| compound | space group | case | theory | result |
|---|---|---|---|---|
| Hf-Zr compound HfZr<sub>2</sub> | P6/mmm | -1.5% biaxial strain in the (0001) plane | GGA-PBEsol | lowest q = 0 optical phonon frequency ν<sub>opt</sub> (minus sign if imaginary) 80.32 cm^-1 |
| GeSc2S4 | R3m | - | r2SCAN+rVV10 | m<sub>h</sub>* (harmonic average over directions) 1.154 m₀ |